Calculated properties

Formula & Space group & Case & Method & Remark & Result \\
\hline
hydroxylated monoclinic ZrO2(-111), with 4.5 bridging OH per nm² & - & reaction O-Zr(OMe)3* + H2O → O-Zr(OH)(OMe)2* + MeOH (co-reactant's ligand exchange; following O-H* + Zr(OMe)4 → O-Zr(OMe)3* + MeOH; the grafted Zr is bonded to two O of the surface), 1.33 nm² cell & r2SCAN+rVV10 & - & highest occupied level of the slab (before the step, relative to vacuum) -6.11 eV; lowest unoccupied level of the slab (before the step, relative to vacuum) -1.67 eV; change in the cell's outward dipole (at the transition state, from the surface before the step) 0.02 e Å \\
La,Nb-codoped polar orthorhombic ZrO2 (Pca2₁) with 6.25% La and 6.25% Nb on the cation sites & - & (001) film at -2% biaxial strain, one quasi-random Zr28La2Nb2O64 cell, uniform polarization reversal with the polar and spacer layers swapping roles & r2SCAN+rVV10 & not checked against measurements & switching barrier 30.0 meV per formula unit; energy of the reversed state relative to the start, with the dopants left in place -3.2 meV per formula unit; spontaneous polarization (half the charge switched along c) 58.0 μC/cm² \\
non-crystalline In-Ga oxide of metal composition In:Ga = 2:1 & - & O atom (bonded to 1 In and 2 Ga; 2.55 Å from the defect) at an O vacancy holding one H (charge -1; as H on metal; the missing O was bonded to 4 In; nearest metals In at 2.1 Å, In at 2.2 Å, In at 2.3 Å, In at 2.4 Å and Ga at 2.7 Å) & LAK on r2SCAN geometries & such values missed their lab check; a learned potential made the glass; it may ionize in a larger cell; metals trap two of the electrons, and in HSE06 such forms are almost never as stable as charge +1 & quadrupole coupling C_Q of ¹⁷O 4.98 MHz \\
a free-standing (111) film of 5 cation layers cut from polar orthorhombic (Pca21) HfO2 & - & polar axis c, with 1 × (O replaced by 2 Cl) on each face per 45 Å² cell & LDA on r2SCAN+rVV10 geometries & not checked against measurements; it may have no barrier to the lower form; only metastable & vacuum level at the polarization's positive face minus that at its negative face -1.83 eV \\
clean GaAs(110) slab & - & Ru atom (bonded to 4 O, and to As of the surface) of intact adsorbed RuO4, coverage 0.74 per nm² & r2SCAN ΔSCF on r2SCAN+rVV10 geometries & not checked against measurements; partly dissociated, with a bond stretched by over 18%; a bond of the surface opens; less sure, as electrons probably drifted into a level that the hole pulls down; less sure for a transition metal in a compound & core-level Ru 3d5/2 binding-energy shift (relative to Ru bonded to 4 O in gaseous RuO4) -7.27 eV; final-state (screening) part of the Ru 3d5/2 shift (relative to Ru bonded to 4 O in gaseous RuO4) -3.65 eV \\
rocksalt MgO & - & Na substituting for Mg next to Sc substituting for Mg, in its lowest form at each charge & HSE06 & not checked against measurements & change in formation energy at a hydrostatic volume change of -1.5% (charge 0) 133 meV; change in formation energy at a hydrostatic volume change of +1.5% (charge 0) -129 meV; change in formation energy at -2% biaxial strain in the (001) plane in the most favourable orientation (charge 0) 247 meV; change in formation energy at +2% biaxial strain in the (001) plane in the most favourable orientation (charge 0) -222 meV; change in formation energy at -1% strain under uniaxial stress along [110] in the most favourable orientation (charge 0) 54 meV; change in formation energy at +1% strain under uniaxial stress along [110] in the most favourable orientation (charge 0) -57 meV \\
w-AlN & - & Be substituting for Al next to Zn substituting for Al, charge -1, spin 1/2, about Cs symmetry, nucleus: Zn with 4 N at 1.96 to 2.24 Å, part of the defect, 2.24 Å from the atom with the most spin & DD-PBE0 on HSE06 geometries & the isotropic part lacks core polarization & isotropic ⁶⁷Zn hyperfine coupling a -45.6 MHz; axial ⁶⁷Zn hyperfine coupling b (A∥ = a + 2b) 8.46 MHz \\
hexagonal La2O3 & P-3m1 & Y on La's site next to Y on La's site, charge -1, spin 1/2, about C1 symmetry, nucleus: La with 7 O at 2.34 to 2.93 Å, 3.79 Å from the atom with the most spin & r2SCAN on HSE06 geometries & the defect's images may have set the spin's place; the isotropic part lacks core polarization & isotropic ¹³⁹La hyperfine coupling a 3.18 MHz; axial ¹³⁹La hyperfine coupling b (A∥ = a + 2b) 4.72 MHz \\
Si-I & - & substitutional Au impurity next to a substitutional Ge impurity, charge 0, spin 3/2, about C3v symmetry, nucleus: Si with 4 Si at 2.35 to 2.36 Å, 5.91 Å from the atom with the most spin, mean of 3 alike & r2SCAN on HSE06 geometries & the ground state is unsure; the isotropic part lacks core polarization & isotropic ²⁹Si hyperfine coupling a -8.72 MHz; axial ²⁹Si hyperfine coupling b (A∥ = a + 2b) -1.57 MHz \\
bare Pd(111) & - & C atom (bonded to 3 F and C; one of 2 alike) of intact adsorbed hexafluoroacetylacetone (enol), coverage 0.95 per nm² & RPBE ΔSCF on r2SCAN+rVV10 geometries & not checked against measurements & core-level C 1s binding-energy shift (relative to C bonded to 3 F and C in gaseous Hhfac, a mean over 2 such atoms, after adding the adsorbate-free surface's work function) -2.51 eV \\
α-Al2O3 & R-3c & Sn on Al's site, net spin 0 μB at charge +1 and 1 μB at charge 0 & r2SCAN & one charge is never the lowest (negative U); this method missed its lab check & transition level above valence band (+1/0) 5.13 eV; transition level below conduction band (+1/0) 2.02 eV \\
4H-SiC & - & Ga substituting for Si next to O substituting for C, in its lowest form at each charge & DD-r2SCAN & not checked against measurements & lowest principal value of the elastic dipole (positive if it expands the crystal) (charge 0) 2.9 eV; middle principal value of the elastic dipole (positive if it expands the crystal) (charge 0) 4.3 eV; highest principal value of the elastic dipole (positive if it expands the crystal) (charge 0) 15.8 eV \\
TaP & I4_1md & self-supporting film (orientation (001), thickness 0.57 nm), 4 atomic layers, unlike faces with the top one Ta-terminated, with 9 Cl atoms/nm² adsorbed in an ordered layer on the top face, 300 K, current along the less conductive in-plane <100> axis & PBEsol + non-self-consistent spin-orbit coupling on rescaled r2SCAN geometries & not checked against measurements & ballistic conductance per width (Fermi level shifted by -0.2 eV) 3.67 G₀/nm; ballistic conductance per width (Fermi level shifted by -0.1 eV) 3.17 G₀/nm; ballistic conductance per width (Fermi level shifted by +0.1 eV) 2.95 G₀/nm; ballistic conductance per width (Fermi level shifted by +0.2 eV) 2.39 G₀/nm \\
Ru & P63/mmc & Cl-F pair (Cl off-centre on a vacant Ru site and F off-centre on a vacant Ru site), 96-site supercell, 2.58 Å apart, on lattice sites 2.71 Å apart, sharing no host neighbours, Cl beside 4 Ru, F beside 3 Ru & r2SCAN & - & change in the relaxation volume on pairing -1.3 Å³; largest displacement of a host atom 0.11 Å; Bader charge of Cl -0.49 e; shortest Cl-Ru distance 2.38 Å; displacement of Cl off the lattice site 0.86 Å; Bader charge of F -0.70 e \\
Zn replacing Hf near the interface of an amorphous HfO2 layer on amorphous InGaZnO4 & - & 1.3 Å into the amorphous HfO2 from interface 2, at a site bonded to 6 O & HSE06 & one site in one model; includes a wider rearrangement of the stack; involves a charge at which the stack's own anions bond to each other; this method missed its lab check; includes rebonding & mass-weighted displacement ΔQ between the charge states (+2/0) 9.3 amu^½ Å \\
HfN & Fm-3m & Sn diffusion via vacancies, on N's site, paired with a vacancy of N & optB86b-vdW on r2SCAN geometries & the same calculation in r2SCAN missed its lab check & activation energy of diffusion at a fixed vacancy concentration 2.83 eV \\
wurtzite ZnO & P63mc & Cu on Zn's site, charge +1, 2 unpaired electrons, no free-carrier scattering, averaged over directions & PBEsol (partly with r2SCAN force constants) + T-matrix and Boltzmann transport & the same calculation in r2SCAN missed its lab check on dopants that give free carriers; the defect's scattering is probably a little low; leaves out scattering by the defect's spin or reorientation; the change in the bonds probably reaches beyond the atoms calculated; from a small supercell, whose images affect the defect strongly; sensitive to a small gap between the defect's levels & lattice thermal conductivity at 300 K (1e17 defects/cm³) 46.4 W/(m K); lattice thermal conductivity at 300 K (1e18 defects/cm³) 46.2 W/(m K); lattice thermal conductivity at 300 K (1e19 defects/cm³) 44.8 W/(m K); lattice thermal conductivity at 300 K (1e20 defects/cm³) 36.3 W/(m K); lattice thermal conductivity at 300 K (1e21 defects/cm³) 18.1 W/(m K) \\
bare Cu(111) & - & N atom (bonded to 2 C and Ti; N-C 1.45 Å, N-Ti 1.94 Å) of intact adsorbed Ti(NMe2)4, coverage 0.67 per nm² & PBEsol ΔSCF on r2SCAN+rVV10 geometries & its lab check passed, but had no case like this; the hole is probably overscreened in this small cell; a charge-transfer final state, so the main line may lie higher & core-level N 1s binding energy (from the Fermi level, calibrated to one measured line) 398.28 eV \\
β-Si3N4(0001) with NH2 and NH coverages of 6.0 and 6.0 nm⁻² & - & band of the N-H stretch of NH bonded to two Si (one mode per cell) at the reacting site after the step N-H* + HfI4 → N-HfI3* + HI, 1.5 nm² cell & PBEsol & not checked against measurements; the product may have lower forms; rough, from few k-points & infrared intensity (per cell, summed over both in-plane directions) 10 km/mol \\
amorphous In-Zn oxide (In:Zn = 5:1) & - & In atom (bonded to 6 O at 2.03 to 2.48 Å), defect-free, quenched sample 5 & HSE06 on r2SCAN geometries & such values missed their lab check, which had only other elements; a learned potential made the glass & quadrupole coupling C_Q of ¹¹⁵In -349 MHz \\
α-quartz SiO2 & P3221 & Hf on Si's site next to Sn on Si's site, charge -1, spin 1/2, about C1 symmetry, nucleus: Hf with 4 O at 1.87 to 1.94 Å, part of the defect, 3.49 Å from the atom with the most spin & DD-PBE0 on HSE06 geometries & a lower, rearranged state exists & net spin on the atom (in its Voronoi cell) 0.001 electrons \\
In-Ga-Zn oxide (amorphous, 2:1:2 metal atomic ratio) & - & O atom (bonded to 2 In, 1 Ga and 1 Zn; 2.69 Å from the defect) at an O vacancy (charge +2; the missing O was bonded to 2 In, 1 Ga and 1 Zn; nearest metals Zn at 2.0 Å, Ga at 2.5 Å, In at 2.6 Å, In at 2.7 Å and Ga at 2.8 Å) & LAK on r2SCAN geometries & such values missed their lab check; a learned potential made the glass & quadrupole coupling C_Q of ¹⁷O -2.84 MHz \\
O/Cl-Ge(111) (one Cl atop every surface Ge, 14.4 O per nm²) & - & removal of one surface atom as GeO(g), 1.25 nm² cell & HSE06//r2SCAN+rVV10 & not checked against measurements; a rebuilt layer, which a real surface needn't reach; an upper bound & removal energy (at the easiest site found, with any ligands taken from the surface) 5.01 eV \\
ZrSiO4 & I41/amd & La on Zr's site, charge 0, spin 1/2, about C1 symmetry, nucleus: Si with 4 O at 1.61 to 1.66 Å, 2.86 Å from the atom with the most spin & HSE06 & the defect's images may have set the spin's place; the isotropic part lacks core polarization & principal ²⁹Si hyperfine value (smallest in size) 11.7 MHz; principal ²⁹Si hyperfine value (middle in size) 13.2 MHz; principal ²⁹Si hyperfine value (largest in size) 13.6 MHz \\
AlH(CH3) on Al/Ni-terminated NiAl(110) with preadsorbed Cp (2.4 nm⁻²) & - & 1.64 nm² cell & RPBE//rev-vdW-DF2 & the same calculation in rev-vdW-DF2 missed its lab check on clean surfaces; the search may have missed a lower arrangement of the layer & formation energy (against Al(s) and CH4(g)) 0.14 eV \\
non-crystalline In-Zn oxide of metal composition In:Zn = 1:2 & - & 13 non-hydroxyl O atoms (those within 4 Å of the defect) at interstitial H (charge +1; as a hydroxyl; nearest metals Zn at 2.4 Å, Zn at 2.4 Å, Zn at 2.5 Å, Zn at 2.6 Å and In at 2.8 Å) & r2SCAN & not checked against measurements; a learned potential made the glass; without the cell's charged background, about 0.2 eV higher per unit of positive charge & mean initial-state O 1s binding-energy shift (relative to the same atoms without the defect) 0.10 eV \\
Ca+Ge co-substituted rocksalt AlN (cation-site fractions: 25% Ca, 25% Ge) & - & stress-free, one quasi-random Al24Ca12Ge12N48 cell & HSE06 on r2SCAN+rVV10 geometries & the same calculation in r2SCAN+rVV10 missed its lab check & energy relative to the wurtzite phase 386.2 meV per formula unit \\
Ti2AlC & P6_3/mmc & F bound to the Al vacancy, F next to 3 Ti & r2SCAN & - & vibrational energy ħω of F in the fixed host (lowest of three modes) 36 meV; vibrational energy ħω of F in the fixed host (middle of three modes) 36 meV; vibrational energy ħω of F in the fixed host (highest of three modes) 44 meV \\
GaN(10-10), with one OH on each top Ga and one H on each top N & - & etch step *NH + HI(g) → I (on 1 Ga) + *NH-H (HI splitting its H-I bond), 0.99 nm² cell & r2SCAN+rVV10 & charges from the smooth valence density & total Bader charge of the atoms that came from the gas (after the step, with any gaseous product gone) -0.07 e \\
amorphous In-Zn oxide (In:Zn = 1:1) & - & In atom (bonded to 4 O; to 6 O without the defect; 1.88 Å from the defect) at an O vacancy with one H 2.2 Å away (charge -1; as H on metal; the missing O was bonded to 2 In and 1 Zn; the metals nearest to the vacant site are Zn at 1.7 Å, In at 1.7 Å, In at 1.9 Å, Zn at 3.1 Å and Zn at 3.5 Å) & HSE06 on r2SCAN geometries & such values missed their lab check, which had only other elements; a learned potential made the glass; it may ionize in a larger cell; metals trap two of the electrons, and in HSE06 such forms are almost never as stable as charge +1 & quadrupole coupling C_Q of ¹¹⁵In 255 MHz \\
NbB2 & P6/mmm & Pt diffusion via vacancies, on Nb's site, paired with a vacancy of Nb & RPBE on r2SCAN geometries & the same calculation in r2SCAN missed its lab check & activation energy of diffusion at a fixed vacancy concentration 4.35 eV \\
gas-phase proton-transfer reaction B(CH3)2(NH2) + NH3 → B(CH3)(NH2)2 + CH4 & - & - & transition-state theory with Eckart tunneling on CCSD(T)//ωB97X-D3(BJ) & the same calculation in ωB97M-V missed its lab check on rates & log10 of the rate constant in cm³ molecule⁻¹ s⁻¹ (100 °C, high-pressure limit) -37.5; log10 of the rate constant in cm³ molecule⁻¹ s⁻¹ (200 °C, high-pressure limit) -32.6; log10 of the rate constant in cm³ molecule⁻¹ s⁻¹ (300 °C, high-pressure limit) -29.2; log10 of the rate constant in cm³ molecule⁻¹ s⁻¹ (400 °C, high-pressure limit) -26.7 \\